Calculated properties

With HSE, we obtain for BaGe3SiO9 (P3, No. 143) an average volume per atom of 13 Å^3/atom. With r²SCAN, we obtain for Ba7CaAl12GeO24 (R3m, No. 160) an average volume per atom of 20 Å^3/atom. Calculations on SrHfSiO5 (C2/c, No. 15) with r2SCAN+rVV10 yield an average volume per atom of 13 Å^3/atom. With r²SCAN, we obtain for magnesium orthotellurate (Mg3TeO6) (R-3, No. 148) an average volume per atom of 11 Å^3/atom.